Simulation summary

r2SCAN+rVV10 gives the band of the O-H stretch of hydrogen-bonded OH bonded to two Al (the higher in wavenumber of 2 such; one mode per cell) at the reacting site before the step O-H* + O-Hf(OH)3* → (O)2Hf(OH)2* + H2O (earlier: HfCl4 binds at O-H and loses Cl as HCl, then H2O replaces the grafted group's Cl with OH, releasing HCl (three times)) on (0001)-oriented α-Al₂O₃ with a hydroxylated surface (15.3 bridging OH sites/nm²) (1.4 nm² surface cell) a bond length averaged over the stretching bonds of 0.967 Å, a bond-parallel Cartesian force constant k∥ between the two bonded atoms of 46.7 eV/Å² and a hydrogen-to-oxygen distance in the hydrogen bond of 2.03 Å.
r²SCAN predicts that an In atom (bonded to 5 O; to 6 O without the defect; 2.64 Å from the defect) at an O vacancy holding one H (charge +1; as H on metal; the missing O was bonded to 3 In and 1 Ga; nearest metals Ga at 1.9 Å, In at 2.3 Å, In at 2.6 Å, In at 2.7 Å and Ga at 3.6 Å) in amorphous indium-gallium oxide (1:1 In:Ga) (remark: not checked against measurements; a learned potential made the glass; without the cell's charged background, about 0.2 eV higher per unit of positive charge; with the core hole its sign may differ) has an initial-state In 1s core-level shift (CLS) from the mean In binding energy in the defect-free film of 0.49 eV and a defect-induced initial-state shift in the In 1s binding energy of the same atom of 0.26 eV.